{"compound": "C10H10Br4", "space_group": "P21/c, no. 14", "method": "r2SCAN+D3(BJ)", "shortest distance from Br to its first shell of neighbours [Å]": 1.992, "longest distance from Br to its first shell of neighbours [Å]": 1.999}
{"compound": "SnIBr2", "space_group": "C2/m, no. 12", "method": "HSE06+D3", "shortest distance from Br to its first shell of neighbours [Å]": 2.469, "longest distance from Br to its first shell of neighbours [Å]": 2.469}